{"compound": "Al1 Cu1 Hg2 Te4", "space_group": "I-4", "method": "r2SCAN", "E_f [eV per atom]": -0.32}
{"compound": "Cr4 Ir1 Rh3", "space_group": "I4/mmm", "method": "PET-OMat-S (machine-learned potential)", "E_f [eV per atom]": -0.09}
{"compound": "AlBN2", "space_group": "R3m", "system": "+3% biaxial strain in the (0001) plane", "method": "PBEsol", "remark": "without LO-TO splitting", "highest-frequency Γ mode without LO–TO splitting [cm-1]": 1018}
{"compound": "Sr2CaCu", "space_group": "P4mm", "system": "on the lattice of Sr2CaAu", "method": "PBEsol", "isotropically averaged Drude plasma energy [eV]": 3.356, "Drude ħω_p (ab-plane component) [eV]": 3.161, "c-axis Drude plasma frequency [eV]": 3.715, "(ρλ)_avg over directions [10⁻¹⁶ Ω m²]": 20.43, "basal-plane resistivity scaling figure of merit (ρ0λ) [10⁻¹⁶ Ω m²]": 21.39, "ρλ figure of merit for c-axis transport [10⁻¹⁶ Ω m²]": 18.74}